First-principles data

* Sn2AsTe (space group P-3m1, trigonal), neutral tin monovacancy (next to 6 As), 36-atom supercell, elemental reference states: DFT-PBEsol defect formation energy 0.98 eV